Computed values

| Crystal | Symmetry | System | Method | Remark | Surface energy γ [J/m2] |
|---|---|---|---|---|---|
| Fe3 Ni2 | #12 | (110) surface | PBEsol | - | 2.74 |
| Pt2Al3Si | Pmma | (201) surface | r2SCAN | - | 1.28 |
| Cr1 Mn3 Ti1 Zr1 | #186 | (101̄1) surface | r2SCAN | - | 2.05 |
| Ba1 Cs2 Te2 | #72 | (211) surface | r²SCAN+rVV10 | - | 0.25 |
| Ba2Fe2O5 | P1 | (01-1) surface | r2SCAN | - | 0.82 |
| T′-La₂CuO₄ | - | (105) surface | r2SCAN | may be polar | 0.97 |
| Zr2Nb4Mn7 | R-3m | (10-17) surface, no spin | PBEsol | - | 2.91 |
| Ca5 Mn8 O24 Sr3 | #26 | (010) surface | r2SCAN | - | 1.31 |
| Cr1 Ru3 Si2 | #164 | (101̄3) surface | r2SCAN | - | 2.47 |
| Mn2 N9 Nb2 Ti7 | #139 | (112) surface | r2SCAN | - | 1.54 |
| LiTlBr4 | P21/c | (10-1) surface | r²SCAN+rVV10 | - | 0.22 |
| Ca1 Mo1 O3 | #62 | (101) surface | r2SCAN | - | 1.38 |
| wurtsalt ZnZrN₂ | #156 | (011̄1) surface | r2SCAN | may be polar | 1.62 |
| HfMn3Rh4 | Im-3m | (110) surface | r2SCAN | - | 2.11 |
| RbRa4B3N6 | Im-3m | (321) surface | r2SCAN | perhaps lowered by a distortion | 0.72 |
| As4 Ga7 Ge1 Ni12 | #187 | (0001) surface, no spin | r2SCAN | - | 1.20 |